First-principles data

| Crystal | System | Theory | Remark | Result |
|---|---|---|---|---|
| GaN (P63mc) with Cl on 1.39% of the N sites (6.1×10²⁰ cm⁻³) | periodic array of neutral dopants, at the undoped r2SCAN lattice, no spin-orbit coupling | TASK on r2SCAN geometries | the same calculation in HSE06 missed its lab check | Burstein–Moss shift of the undoped host at the same electron concentration in the rigid-band approximation 1.516 eV; m*_opt (undoped host, rigid bands, same electron concentration) 0.445 m0; unscreened free-carrier plasma energy from rigid filling of the undoped host's conduction bands to the same electron concentration 1.95 eV |
| ZnTe (F-43m) with Sb on 6.25% of the Te sites (1.1×10²¹ cm⁻³) | periodic array of neutral dopants, at the undoped r2SCAN+rVV10 lattice, no spin-orbit coupling | HSE06 on r2SCAN geometries | this method missed its lab check | Burstein–Moss shift of the undoped host at the same hole concentration in the rigid-band approximation 0.465 eV; rigid-band m*_opt of the dopant-free host at matched hole concentration 0.533 m0; unscreened plasma energy E_p for an equal density of holes in the frozen band structure of the undoped crystal 1.70 eV |
| InGaZnO4 (R3m) with Sb on 11.1% of the Zn sites (1.4×10²¹ cm⁻³) | crystal with Ga and Zn in separate layers, periodic array of neutral dopants, at the undoped r2SCAN lattice, site symmetry m, no spin-orbit coupling | HSE06 on r2SCAN geometries | this method missed its lab check; another form is close in energy, and other methods may prefer it | Burstein–Moss shift of the undoped host at the same electron concentration in the rigid-band approximation 1.341 eV; m*_opt (undoped host, rigid bands, same electron concentration) 0.455 m0; unscreened free-carrier plasma energy from rigid filling of the undoped host's conduction bands to the same electron concentration 2.03 eV |
| InSb (space group F-43m) doped with 2.3×10²⁰ cm⁻³ S occupying 1.56% of the Sb sublattice | periodically arranged neutral impurities, cell dimensions from r2SCAN+rVV10 for the undoped crystal, no spin-orbit interaction | LAK on r2SCAN geometries | the same calculation in HSE06 missed its lab check; the sampled k-points may miss some valleys | optical gap widening in a charged cell of the undoped host with as many extra electrons and a uniform positive background 0.806 eV; optical effective mass for the same electron doping modelled by a uniform neutralising background instead of dopants 0.165 m0; unscreened free-carrier plasma energy of the undoped crystal with as many electrons and a uniform neutralising background 1.37 eV |
| GaSb:Zn (F-43m, [Zn] = 1.1×10²¹ cm⁻³, 6.25% of the Ga sublattice) | periodically arranged neutral impurities, cell dimensions from r2SCAN+rVV10 for the undoped crystal, no spin-orbit interaction | HSE06 on r2SCAN geometries | this method missed its lab check | Burstein–Moss shift of the undoped host at the same hole concentration in the rigid-band approximation 0.694 eV; rigid-band m*_opt of the dopant-free host at matched hole concentration 0.349 m0; unscreened plasma energy E_p for an equal density of holes in the frozen band structure of the undoped crystal 2.08 eV |
| ZnSe:As (F-43m, [As] = 1.4×10²¹ cm⁻³, 6.25% of the Se sublattice) | neutral dopants in a periodic supercell, undoped r2SCAN lattice parameters, without SOC | LAK on r2SCAN geometries | the same calculation in HSE06 missed its lab check | Burstein–Moss shift of the undoped host at the same hole concentration in the rigid-band approximation 0.414 eV; rigid-band m*_opt of the dopant-free host at matched hole concentration 0.741 m0; unscreened plasma energy E_p for an equal density of holes in the frozen band structure of the undoped crystal 1.60 eV |
| Ge:Zn (Fd-3m, 3.12 at.% substitutional, N_Zn = 1.4×10²¹ cm⁻³) | neutral dopants arranged periodically, fixed undoped r2SCAN cell, without spin-orbit interaction, E_c evaluated at L | TASK on r2SCAN geometries | the same calculation in HSE06 missed its lab check | optical gap widening in a charged cell of the undoped host with as many holes and a uniform negative background 1.373 eV; optical mass of the pristine host at the same hole density with compensating jellium 0.345 m0; unscreened plasma energy of the undoped host at the same hole concentration with a jellium background 3.31 eV |
| γ-InSe (R3m) with 3.12 at.% of the Se sublattice occupied by Br (5.3×10^20 cm^-3) | layered bulk crystal, neutral dopants repeated periodically, site touching 3 In in the upper half of its layer along z, lattice constants of the undoped crystal (r2SCAN+rVV10), site symmetry 3m, SOC excluded | LAK on r2SCAN+rVV10 geometries | the same calculation in HSE06 missed its lab check; another form is close in energy, and other methods may prefer it | Burstein–Moss shift of the undoped host at the same electron concentration in the rigid-band approximation 0.749 eV; m*_opt (undoped host, rigid bands, same electron concentration) 0.353 m0; unscreened free-carrier plasma energy from rigid filling of the undoped host's conduction bands to the same electron concentration 1.44 eV |
| Te-substituted In2O3 (Ia-3, 3.12% of In atoms replaced, dopant density 9.5×10²⁰ cm⁻³) | periodic supercell, dopant charge state q = 0, site next to 6 O, undoped r2SCAN cell parameters, site point group 3, SOC not included | r2SCAN | the same calculation in HSE06 missed its lab check; another form is close in energy, and other methods may prefer it | Burstein–Moss shift of the undoped host at the same electron concentration in the rigid-band approximation 1.221 eV; m*_opt (undoped host, rigid bands, same electron concentration) 0.389 m0; unscreened free-carrier plasma energy from rigid filling of the undoped host's conduction bands to the same electron concentration 1.84 eV |
| Zn2SnO4 (P4122) with W on 12.5% of the Zn sites (3.1×10²¹ cm⁻³) | periodic array of neutral dopants, site beside 6 O, at the undoped r2SCAN lattice, site symmetry 2, no spin-orbit coupling | TASK on r2SCAN geometries | the same calculation in HSE06 missed its lab check | Burstein–Moss shift of the undoped host at the same electron concentration in the rigid-band approximation 1.800 eV; m*_opt (undoped host, rigid bands, same electron concentration) 0.619 m0; unscreened free-carrier plasma energy from rigid filling of the undoped host's conduction bands to the same electron concentration 2.62 eV |
| Zr-doped InGaZnO4 (R3m, 4% of Zn sites, 4.9×10²⁰ cm⁻³) | gallium and zinc occupying different crystal layers, neutral dopant superlattice, r2SCAN cell parameters of the undoped host, SOC excluded | TASK on r2SCAN geometries | the same calculation in HSE06 missed its lab check | Burstein–Moss shift of the undoped host at the same electron concentration in the rigid-band approximation 1.058 eV; m*_opt (undoped host, rigid bands, same electron concentration) 0.424 m0; unscreened free-carrier plasma energy from rigid filling of the undoped host's conduction bands to the same electron concentration 1.79 eV |
| 2H-MoTe2 (P63/mmc) with Ta on 2% of the Mo sites (2.6×10²⁰ cm⁻³) | bulk layered crystal, periodic array of neutral dopants, at the undoped r2SCAN+rVV10 lattice, no spin-orbit coupling | TASK on r2SCAN+rVV10 geometries | the same calculation in HSE06 missed its lab check; the sampled k-points may miss some valleys | optical gap widening in a charged cell of the undoped host with as many holes and a uniform negative background 0.057 eV; optical mass of the pristine host at the same hole density with compensating jellium 1.10 m0; unscreened plasma energy of the undoped host at the same hole concentration with a jellium background 0.571 eV |